First-principles data

Task: estimate the r2SCAN result for Pca2₁ HfO₂ with 6.25% In on cation sites, compensated by vacancies on 1.56% of O sites ((111) film, +2% biaxial strain, Hf₃₀In₂O₆₃ SQS cell, single domain, axis 1 = long axis, axis 3 ∥ P (fluorite reference)) (remark: not checked against measurements).
Answer: elastic constant C44 83 GPa, elastic constant C55 57 GPa and elastic constant C66 102 GPa

Q: What does r2SCAN give for oxygen trapped by the silicon vacancy in dinickel silicide (Pnma) (O coordinated by 1 Si and 4 Ni, vacancy formation energy included, O from H₂O releasing H₂, removed Si referenced to elemental Si) (remark: not checked against measurements)?
A: The solution energy (without zero-point energy) is 3.88 eV and the solution energy (with zero-point energy) is 3.66 eV.

Q: What does transition-state theory on rev-vdW-DF2//r2SCAN+rVV10 give for the reaction Ta(NMe2)5 → Ta(NMe2)4* + NMe2* (Ta(NMe2)5 = pentakis(dimethylamido)tantalum) at a full inhibitor layer of acetic acid (bound by AcOH → C2H3O2* + ½ H2; 7.4 per nm²), less one molecule per cell, on bare W(110) (1.48 nm² cell, gas at 10 Pa) (remark: not checked against measurements; from a constrained structure, not a true saddle; the final products' energy is unknown; the inhibitors move aside, over an unknown barrier; with estimated vibrations)?
A: The log10 of the net rate per site in s⁻¹, ignoring competing reactions (150 °C) is -82.7, the log10 of the net rate per site in s⁻¹, ignoring competing reactions (250 °C) is -68.1 and the log10 of the net rate per site in s⁻¹, ignoring competing reactions (350 °C) is -58.2.

Task: estimate the CCSD(T)//ωB97X-D3(BJ) result for the gas-phase dissociative electron attachment e⁻ + CuO → Cu + O⁻ (remark: not checked against measurements).
Answer: thermochemical threshold energy at 0 K 1.44 eV

Task: estimate the transition-state theory on rev-vdW-DF2//r2SCAN+rVV10 result for RuO4 adsorbed on a full inhibitor layer of benzaldehyde (bound by benzaldehyde → C7H5O* + ½ H2; 2.5 per nm²), less one molecule per cell, on clean ruthenium (0001) surface (1.57 nm² periodic slab model) (remark: not checked against measurements; the adsorbed precursor has a lower state, perhaps behind a barrier; with estimated vibrations).
Answer: Arrhenius activation energy of molecular desorption (250 °C) 3.80 eV, log10 of the rate constant of molecular desorption in s⁻¹ (150 °C) -27.6, log10 of the rate constant of molecular desorption in s⁻¹ (250 °C) -18.9 and log10 of the rate constant of molecular desorption in s⁻¹ (350 °C) -13.0

Task: estimate the r2SCAN-D4/SMD//B3LYP-D4 result for GeCl₃–OGeH₃ + H₃O⁺(aq) (Ge–O acid hydrolysis, GeO₂ cluster model) (3 additional explicit H₂O, etchant at 1 mol L⁻¹, associative reaction path) (remark: this method missed its lab check; in ωB97M-V/SMD it lies below a neighboring minimum, so is no barrier from that side).
Answer: Gibbs energy of the second transition state relative to the separated reactants (H transfer, 25 °C) 54.2 kJ/mol and Gibbs energy of the third transition state relative to the separated reactants (H transfer, 25 °C) 53.5 kJ/mol

Task: estimate the r2SCAN+rVV10 result for Pca2₁ Hf₀.₅Zr₀.₅O₂ with 3.12% Ca on cation sites, compensated by vacancies on 1.56% of O sites (+1% biaxially strained (001) film, disorder represented by a single Zr₁₆Hf₁₅CaO₆₃ SQS, concerted polarization flip along the tetragonal pathway) (remark: not checked against measurements; the tetragonal structure is no minimum here, so the path may pass by others).
Answer: switching barrier 50.1 meV per formula unit, energy of the reversed state relative to the start, with the dopants left in place 15.3 meV per formula unit and spontaneous polarization (half the charge switched along c) 45.7 μC/cm²

Task: estimate the ωB97M-V/SMD//B3LYP-D4 result for the aqueous cleavage of the Ge-Ge bond of GeH3-GeH3 (a cluster model of germanium) by F⁻ (3 further explicit waters, etchant at 1 mol/L, direct path with no adduct) (remark: this method missed its lab check; no saddle was found, so a constrained structure stands in for it).
Answer: Gibbs energy of the first transition state relative to the separated reactants (Ge-F forms and Ge-Ge breaks, 25 °C) 134.3 kJ/mol and Gibbs energy of the second transition state relative to the separated reactants (Ge-O forms, 25 °C) 136.6 kJ/mol

Task: estimate the r2SCAN result for interstitial Mg in beta-Si3N4 (P63/m) (charge +2) (remark: rough, as an atom is too loosely held to be harmonic).
Answer: stretching force constant between Mg and N (the 6 nearest N) -0.7 eV/Å²

Q: What does LAK ΔSCF on r2SCAN geometries give for an O atom (neighbours Ga at 2.03 Å (which has 5 O), In at 2.04 Å (4 O), In at 2.22 Å (6 O); 2.34 Å from the defect) at an O vacancy (charge +2; the missing O was bonded to 2 In and 1 Ga; nearest metals In at 2.3 Å, In at 2.5 Å, Ga at 3.0 Å, In at 3.2 Å and Ga at 3.4 Å) in am-InGaZnO₄ (remark: not checked against measurements; a learned potential made the glass; without the cell's charged background, about 0.2 eV higher per unit of positive charge)?
A: The core-level O 1s binding-energy shift (relative to its element's mean in the defect-free film) is 0.32 eV.

Q: What does LDA give for a (001) superlattice of rutile TiO2 and GeO2 (2 and 1 cation planes in turn, stress-free, space group P21/c, the ideal rutile cell's axes a ≤ b) (remark: the same calculation in r2SCAN+rVV10 missed its lab check; its symmetry isn't settled; undoped rutile TiO2 comes out much too soft)?
A: The soft-mode frequency along a is 125 cm-1, the soft-mode frequency along b is 127 cm-1, the soft-mode frequency along c is 270 cm-1, the soft-mode share of the ionic permittivity along a is 0.22, the soft-mode share of the ionic permittivity along b is 0.22 and the soft-mode share of the ionic permittivity along c is 0.86.

Task: estimate the r2SCAN on HSE06 geometries result for the iron interstitial in silicon (q = 0, S = 1, ~Td).
Answer: net spin on all the Fe atoms 2.11 electrons and net spin on all the Si atoms -0.11 electrons

Task: estimate the r2SCAN+rVV10 result for wurtzite-structure GaN with 41.7% of its cation sites occupied by Sc ((0001) thin film under -1% biaxial strain, one quasirandom Ga₂₈Sc₂₀N₄₈ supercell) (remark: not checked against measurements).
Answer: static permittivity perpendicular to c (at fixed strain) 10.70 and static permittivity along c (at fixed strain) 13.05

Task: estimate the r2SCAN on HSE06 geometries result for a vacancy of O next to a vacancy of Ti in rutile TiO2 (P42/mnm) (charge -1, spin 1/2, about C1 symmetry, nucleus: Ti with 6 O at 1.84 to 2.15 Å, 3.23 Å from the atom with the most spin) (remark: this charge is never the stable one).
Answer: quadrupole coupling eQVzz/h of ⁴⁷Ti -13.4 MHz and net spin on the atom (in its Voronoi cell) -0.001 electrons

Task: estimate the r2SCAN result for a Zn atom (bonded to 4 O; 2.65 Å from the defect) at interstitial H (charge -1; as a hydroxyl; nearest metals Zn at 2.5 Å, Zn at 2.5 Å, Zn at 2.6 Å, Ga at 2.7 Å and In at 2.8 Å) in amorphous indium gallium zinc oxide with an atomic ratio of In:Ga:Zn = 1:1:2 (remark: not checked against measurements; a learned potential made the glass; metals trap two of the electrons, and in HSE06 such forms are almost never as stable as charge +1; includes a lasting rearrangement of the glass; without the cell's charged background, about 0.2 eV higher per unit of positive charge; with the core hole its sign may differ).
Answer: initial-state Zn 1s binding-energy shift (relative to its element's mean in the defect-free film) -0.51 eV and initial-state Zn 1s binding-energy shift (relative to the same atom without the defect) -0.37 eV

Task: estimate the r2SCAN-D4//ωB97X-D3(BJ) result for gaseous LaBr3 (name: lanthanum tribromide).
Answer: vertical ionization energy 9.69 eV

Q: What does LAK on r2SCAN geometries give for Sn-doped InAs (F-43m, 5.6×10²⁰ cm⁻³, 3.12% of In sites substituted) (without spin-orbit coupling, r2SCAN+rVV10 cell size and shape kept as before doping, periodically spaced neutral dopants) (remark: the same calculation in HSE06 missed its lab check; the Fermi level is uncertain; the sampled k-points may miss some valleys)?
A: The Fermi level above the valence band edge is 1.697 eV and the rise of the absorption edge is 1.217 eV.

Task: estimate the ωB97X-D3(BJ) result for gaseous GaH3 (name: gallium trihydride).
Answer: Hirshfeld charge on the Ga atom 0.39 e and Hirshfeld charge on each H atom -0.13 e

Task: estimate the optB88-vdW//r2SCAN+rVV10 result for the reaction tBuCOOH → O2CtBu* + H* (by O-H scission; tBuCOOH = pivalic acid) on non-crystalline HfO₂ with 6.7 surface OH groups per square nanometer (1.19 nm² periodic slab model) (remark: r2SCAN+rVV10 missed its lab check on barriers; a lower path may exist; an unconfirmed saddle; one patch of a glass that a learned potential made; other bonds change too).
Answer: activation barrier (from the adsorbed state) 0.19 eV and transition-state energy (relative to the separated reactants) -1.38 eV

Q: What does PBE0-D3(BJ) on r2SCAN+rVV10 geometries give for the reaction Si-Si + H2O → Si-OH + H-Si of one molecule with one Si-Si bond in hydrogenated amorphous silicon (a-Si:H) containing 10% hydrogen (H₁₂Si₁₀₈ supercell) (one typical bond, r = 2.37 Å, CN = 4 for the attacked Si and 4 for the leaving Si, all neighbors Si, leaving-atom angles to the bond 90°/96°/116°) (remark: the same calculation in r2SCAN+rVV10 missed its lab check on reaction energies; a learned potential made the glass; some cells of the glass have a lower form)?
A: The reaction energy (from the free gas and the empty glass, negative if favourable) is 0.08 eV.

Task: estimate the ωB97M-V/SMD//B3LYP-D4 with no outer waters result for [Al(C₂H₄NO₂)(OH)(H₂O)₃]⁺(aq) (octahedral, singlet, ligand bound by 1 amine N and 1 carboxyl O; ligand, in any protonation state: glycinate).
Answer: Wiberg bond order from Al to the ligand's carboxyl O 0.42, Wiberg bond order from Al to the ligand's amine N 0.34, Wiberg bond order from Al to hydroxide 0.59, lowest Wiberg bond order from Al to water 0.32 and highest Wiberg bond order from Al to water 0.34

Q: What does r2SCAN+rVV10 give for a free-standing (100) slab of antipolar orthorhombic (Pbca) Hf₀.₅Zr₀.₅O₂ with 6 cation layers (indices based on a 10.0 × 5.2 × 5.1 Å unit cell, alternating Hf/Zr layers, 1 substitution(s) of 2 F for one O per 27 Å² on each side) (remark: not checked against measurements)?
A: The spacing between cation layers 1 and 2 (counted from the surface, mean of both faces) is 2.329 Å, the spacing between cation layers 2 and 3 (counted from the surface, mean of both faces) is 2.700 Å and the spacing between cation layers 3 and 4 (counted from the surface, mean of both faces) is 2.312 Å.

Task: estimate the r2SCAN-D4//PBE0-D3(BJ) result for the gas-phase reaction RuI → Ru + I (remark: not checked against measurements; spin-orbit coupling is treated only roughly).
Answer: bond dissociation enthalpy at 298 K 255.4 kJ/mol

Q: What does HSE06 give for wurtzite AlN co-doped with Mg (12.5% of cation sites) and Zr (12.5% of cation sites) (stress-free, Al₃₆Mg₆Zr₆N₄₈ SQS supercell, one configuration) (remark: not checked against measurements)?
A: The lattice constant a is 3.216 Å and the lattice constant c is 4.995 Å.